First-principles data

Within BEEF-vdW, the neutral Ta vacancy in TaNb4TiC3 (Cm) (36-atom cell, from the pure elements) (remark: doubtful: it includes the strain energy of another functional's geometry) is found to have a defect formation energy of 5.04 eV.
Within HSE06, the neutral Ru vacancy in RuCo2Al3 (P4/mmm) (24-atom cell, from the pure elements) (remark: doubtful: it includes the strain energy of another functional's geometry) is found to have a defect formation energy of 1.60 eV.
Within r2SCAN+rVV10, the neutral vanadium vacancy (site 1 of 3) in MoV3Se8 (Pm) (24-atom cell, from the pure elements) is found to have a defect formation energy of 4.34 eV.
Within PET-MAD-S 1.6 (machine-learned potential), the neutral Te vacancy (site 3 of 8) in HfZr2PtTe8 (P3m1) (36-atom cell, from the pure elements) (remark: doubtful: it includes the strain energy of another functional's geometry) is found to have a defect formation energy of 2.42 eV.
Within r²SCAN, the neutral Cu vacancy in MgYNiCu (F-43m) (32-atom cell, from the pure elements) is found to have a defect formation energy of 0.26 eV.
The neutral Hf vacancy (site 2 of 2) in Hf3TiSe8 (P-3m1) (36-atom cell, from the pure elements) was studied in PET-OMAD-S+D3(BJ) (machine-learned potential), where its defect formation energy equals 6.92 eV.
The neutral O vacancy (next to 1 Cd, 1 Mg and 2 Sn) in MgCdSn4O6 (Cm) (36-atom cell, from the pure elements) was studied in MS-PBEl (remark: doubtful: it includes the strain energy of another functional's geometry), where its defect formation energy equals 3.72 eV.
A neutral Ni-on-Al antisite (next to 6 Ni) in Zr2PdNi3Al2 (P3m1) (32-atom cell, from the pure elements) was studied in PET-OMat-S (machine-learned potential), where its defect formation energy equals 1.40 eV.
Within r2SCAN+D4, a neutral Cu-on-Si antisite in Cu2SiSe4 (I-42m) (35-atom cell, from the pure elements) is found to have a defect formation energy of 2.06 eV.
Within r²SCAN, the neutral La vacancy in a sheet of LaHI2 (64-atom cell, from the pure elements) is found to have a defect formation energy of 10.40 eV.
A neutral Rh vacancy in BaRhPt2Ga4 (R-3m) (32-atom cell, from the pure elements) was studied in r²SCAN, where its defect formation energy equals 0.65 eV.
Within PET-OMat-S (machine-learned potential), a neutral Zn-on-Ga antisite (site 2 of 2) in Mg5ZnGa4 (P4/mmm) (40-atom cell, from the pure elements) (remark: doubtful: it relaxed to a cell whose proportions differ from the given one's by over 8%) is found to have a defect formation energy of 0.13 eV.
The neutral Se vacancy (site 1 of 2) in CaMg5Se6 (C2/m) (36-atom cell, from the pure elements) was studied in r2SCAN+SOC (remark: doubtful: it includes the strain energy of another functional's geometry), where its defect formation energy equals 4.62 eV.
Within r2SCAN+D3(BJ)-ATM, a neutral O vacancy (site 2 of 8) in Cd3Ga2HfO8 (Cm) (28-atom cell, from the pure elements) is found to have a defect formation energy of 5.38 eV.
The neutral Sc vacancy (site 4 of 4) in Sc9HfAl2 (P4/mmm) (24-atom cell, from the pure elements) was studied in TPSS (remark: doubtful: it includes the strain energy of another functional's geometry), where its defect formation energy equals 2.09 eV.
Within PET-OMat-S (machine-learned potential), the neutral Al vacancy in Sc3AlN2 (P63/mmc) (48-atom cell, from the pure elements) is found to have a defect formation energy of 1.78 eV.
Within PBEsol, the neutral O vacancy (next to 1 Ge and 3 Zn) in Zn4SnGeO8 (C2/m) (28-atom cell, from the pure elements) is found to have a defect formation energy of 4.11 eV.
A neutral Pd-on-Ni antisite in MgScPdNi (F-43m) (32-atom cell, from the pure elements) was studied in PBEsol, where its defect formation energy equals -1.02 eV.
The neutral Cd vacancy (site 3 of 3) in MgCd3S3Se (P3m1) (32-atom cell, from the pure elements) was studied in PBEsol, where its defect formation energy equals 3.41 eV.
The neutral O vacancy (site 10 of 14) in alpha-Y2Si2O7 (44-atom cell, from the pure elements) was studied in HSE06, where its defect formation energy equals 6.01 eV.
The neutral Ti vacancy (site 3 of 4) in Ti4VAl2C3 (R3m) (40-atom cell, from the pure elements) was studied in r²SCAN, where its defect formation energy equals 4.70 eV.
The neutral Ti vacancy in CaIn2TiO6 (R3) (40-atom cell, from the pure elements) was studied in PBEsol, where its defect formation energy equals 15.71 eV.
Within MACE-MPA-0 (machine-learned potential), the neutral O vacancy in Pu2O2S (P-3m1) (30-atom cell, from the pure elements) is found to have a defect formation energy of 5.49 eV.
Within SOGGA, a neutral F interstitial in MgV2O2F6 (C2) (33-atom cell, from the pure elements) (remark: doubtful: it includes the strain energy of another functional's geometry) is found to have a defect formation energy of -2.98 eV.
Within HSE06, the neutral Au vacancy in Mg3Au2Zn2 (Cmmm) (28-atom cell, from the pure elements) (remark: doubtful: it includes the strain energy of another functional's geometry) is found to have a defect formation energy of 1.51 eV.
Within r²SCAN, the neutral Ge vacancy (site 3 of 4) in SnGe6Si (Amm2) (32-atom cell, from the pure elements) (remark: doubtful) is found to have a defect formation energy of 2.91 eV.
Within PBEsol, a neutral Bi-on-Ag antisite in PtAgBi6 (R-3) (32-atom cell, from the pure elements) (remark: doubtful) is found to have a defect formation energy of 0.35 eV.
Within r2SCAN-L, the neutral O vacancy (next to 2 Ru) in Ba3Ru2ZnO9 (P-3m1) (30-atom cell, from the pure elements) (remark: doubtful: it includes the strain energy of another functional's geometry) is found to have a defect formation energy of 3.68 eV.
Within LDA, neutral interstitial Al in Al8As7Sb (Cm) (48-atom cell, from the pure elements) (remark: doubtful: it includes the strain energy of another functional's geometry) is found to have a defect formation energy of 2.65 eV.
A neutral Li interstitial in Sr4P2ClBr (P2/m) (32-atom cell, from the pure elements) was studied in PBEsol, where its defect formation energy equals 0.75 eV.
Within PET-OMat-S (machine-learned potential), the neutral Fe vacancy (site 1 of 3) in ScFe12 (Immm) (26-atom cell, Fe-rich) is found to have a defect formation energy of 1.62 eV.
A neutral Mo-on-Nb antisite (site 2 of 3) in Nb2MoN3 (P-6m2) (48-atom cell, from the pure elements) was studied in HSE06 (remark: doubtful: it includes the strain energy of another functional's geometry), where its defect formation energy equals 2.29 eV.